Calculated properties

Formula; Symmetry; Case; Method; Remark; Result
RbKAlF5; Pmmm; -; HISS+SOC; -; calculated VBM–CBM gap 9.6 eV
rhombohedral CdAl4As4S; #160; +1% isotropic strain within the (10-10) plane; GGA-PBEsol; -; strain component in the direction normal to (10-10) -0.734 %
SrRh2B2N; I4/mmm; -; MS2; -; heat of formation -0.7 eV atom⁻¹
monoclinic Y6Ge3Se2S; #12; +1.5% isotropic strain within the (001) plane; r²SCAN; without LO-TO splitting; highest phonon wavenumber at q = 0 (without LO–TO splitting) 215 cm⁻¹